Calculations on GaUBr6 (C2/m) with HSE yield a theoretical lowest direct bandgap of 1.54 eV. With HSE, we obtain for MoO2IBr (Cc) a theoretical lowest direct bandgap of 1.01 eV, a theoretical band gap with SOC of 0.74 eV and a theoretical direct band gap with SOC of 0.88 eV. With HSE, we obtain for MgGa2VO6 (P1) a theoretical lowest direct bandgap of 3.02 eV. With r²SCAN+rVV10, we obtain for C12H14Cl2O4 (C2/c) a theoretical lowest direct bandgap of 1.60 eV.